DFT results

BaPd2Sb2 (P4/nmm), (100) surface, 9.4 Å film by HSE12s → workfunction 3.86 eV
CrMn2Si(110) slab (#123), 7.9 Å film by WC (remark: doubtful) → workfunction 4.68 eV
Ta3CSe3 (#148), isolated sheet, 2 layers by LDA → workfunction 4.88 eV
Mg3Au2Zn4(010) slab (#12), 4.3 Å film by r2SCAN → workfunction 3.97 eV
BaPd2InAl(100) slab (#129), 6.8 Å film by HSE06 → workfunction 3.37 eV
Mo2Ru4CuAl(11-20) slab (#166), 8.5 Å film by PBEsol → workfunction 4.89 eV
SrLaPt2As2 (P-3m1), (11-20) surface, 4.3 Å film by HSE06 → workfunction 3.60 eV
YNi2Cu4, (101) surface slab, about 8 Å thick (on the ordered crystal's own axes) by PBEsol → workfunction 4.71 eV
Ag5Se(10-10) slab (#189), 17.5 Å film by r2SCAN → workfunction 5.08 eV
In2Au2Sn(10-10) slab (#164), 11.9 Å film by HSE06 → workfunction 4.14 eV
Mn3P(001) slab (#63), 3.4 Å film by HSE06 (remark: not the ground state) → workfunction 3.57 eV
Ti5Sb3, (101) surface slab, about 7 Å thick, with Nb for the outermost Ti by PBEsol → workfunction 4.08 eV
Hf2Co3Al(10-10) slab (#194), 8.7 Å film by HSE06 (remark: doubtful: the cells may be in different spin or electronic states, so their differences needn't come from the stated change) → workfunction 3.87 eV
Mg2Pd5Al(100) slab (#55), 13.5 Å film by optB88-vdW → workfunction 4.03 eV
MoNi2Si2(100) slab (#127), 6.7 Å film by HSE06 → workfunction 5.20 eV
CoNi2Al2, (001) surface slab, about 7 Å thick (on the ordered crystal's own axes), with Ag for the outermost Ni by PBEsol+SOC → workfunction 4.42 eV